DFT results

## AgCo3CrSe5 (Cm)
r2SCAN meta-GGA results
largest atomic moment: 2.93 μB
magnetisation: 0.00 T
lead of parallel spins over the best other order: -107 meV per magnetic atom